Calculated properties

Crystal, Space group, Case, Functional, Density of states within about 0.4 eV of the Fermi energy [states/eV per atom]
Ni3Cd, I4/mmm, no spin, WC, 1.548
Ni6Pd2Sn3Sb, Pmm2, -, r²SCAN, 0.616